bare bixbyite In2O3(111), reaction In* + 3 HCl(g) + 2 CH3CN(g) → In vacancy holding 3 H + InCl3(CH3CN)2(g) at a top In atom (originally bonded to 5 O), 1.78 nm² cell
functional: RPBE//r²SCAN+rVV10
remark: not checked against measurements
energy change of the overall reaction per etched atom: -2.34 eV

α-AlF3(01-12) (CN = 5 site), reaction Al* + 3 F* + HBr(g) → Al vacancy + AlF2Br(g) + HF(g) at a top Al atom (originally bonded to 5 F), 1.92 nm² surface cell
functional: RPBE//r²SCAN+rVV10
remark: r2SCAN+rVV10 missed its lab check on which materials etch
energy change of the overall reaction per etched atom: 3.43 eV

amorphous HfO2 surface with an F coverage of 6.7 nm⁻², reaction Hf* + 4 F* + NH3(g) → Hf vacancy + HfF4(NH3)(g) at a top Hf atom (originally bonded to 5 F and 1 O), 1.19 nm² surface cell
functional: ωB97M-V//r²SCAN+rVV10
remark: not checked against measurements; one patch of a glass that a learned potential made; the surface is metastable, as it has a lower form
energy change of the overall reaction per etched atom: 3.38 eV

MgF2(s) (P42/mnm), etch reaction MgF2(s) + Hacac(g) → MgF(acac)(g) + HF(g)
functional: ωB97M-V//r²SCAN+rVV10
remark: only r2SCAN+rVV10 has a lab check's verdict
energy change of the overall reaction per etched atom: 3.28 eV

LaF3(0001), reaction La* + 3 F* + 3 HCl(g) → La vacancy + LaCl3(g) + 3 HF(g) at a top La atom (originally bonded to 9 F), 1.33 nm² cell
functional: HSE06-D3(BJ)//r²SCAN+rVV10
remark: r2SCAN+rVV10 missed its lab check on which materials etch
energy change of the overall reaction per etched atom: 5.82 eV

fluorinated (-111) facet of m-ZrO2 carrying 18.0 F per square nanometre, reaction Zr* + 4 F* + 3 H2(g) → Zr vacancy + ZrH3F(g) + 3 HF(g) at a top Zr atom (originally bonded to already come out onto the surface, 6.4 Å from its site, and has 6 F), restructured surface, 1.33 nm² supercell
functional: ωB97M-V//r²SCAN+rVV10
remark: r2SCAN+rVV10 missed its lab check on which materials etch; the surface has many rebuilt forms, and lower ones may exist; the surface is metastable, as it has a lower form
energy change of the overall reaction per etched atom: 9.25 eV

NiCl2(s) (R-3m), etch reaction NiCl2(s) + THF(g) → NiCl2(THF)(g)
functional: r²SCAN+rVV10
energy change of the overall reaction per etched atom: 1.55 eV

fluorinated β-Ga2O3 (010) surface with an F coverage of 11.6 nm⁻², reaction Ga* + 3 F* + SiH4(g) → Ga vacancy + GaHF2(g) + SiH3F(g) at a top Ga atom (originally bonded to 3 F and 2 O), 1.37 nm² surface cell
functional: HSE06-D3(BJ)//r²SCAN+rVV10
remark: r2SCAN+rVV10 missed its lab check on which materials etch; the surface is metastable, as it has a lower form
energy change of the overall reaction per etched atom: 3.54 eV

fluorinated α-Al2O3(0001), with 10.2 F per nm², reaction Al* + 3 F* + 2 Sn(acac)2(g) → Al vacancy + AlF(acac)2(g) + 2 SnF(acac)(g) at a top Al atom (originally bonded to 3 F and 3 O), in a rebuilt form of the surface, 1.37 nm² cell
functional: HSE06-D3(BJ)//r²SCAN+rVV10
remark: r2SCAN+rVV10 missed its lab check on which materials etch; the starting site has a lower form; the surface has many rebuilt forms, and lower ones may exist
energy change of the overall reaction per etched atom: 2.98 eV

β-ZrF4(100) slab, reaction Zr* + 4 F* + 3 SiBr4(g) → Zr vacancy + ZrFBr3(g) + 3 SiFBr3(g) at a top Zr atom (originally bonded to 6 F), 1.54 nm² surface cell
functional: rev-vdW-DF2//r²SCAN+rVV10
remark: r2SCAN+rVV10 missed its lab check on which materials etch
energy change of the overall reaction per etched atom: 1.78 eV

bulk SnO2 (P42/mnm), etch reaction SnO2(s) + 4 CH3COOH(g) → Sn(CH3COO)4(g) + 2 H2O(g)
functional: r²SCAN+rVV10
energy change of the overall reaction per etched atom: 0.17 eV

(100)-oriented HfF4 surface, reaction Hf* + 4 F* + H2(g) → Hf vacancy + HfHF3(g) + HF(g) at a top Hf atom (originally bonded to 6 F), 1.52 nm² surface cell
functional: ωB97M-V//r²SCAN+rVV10
remark: r2SCAN+rVV10 missed its lab check on which materials etch
energy change of the overall reaction per etched atom: 5.69 eV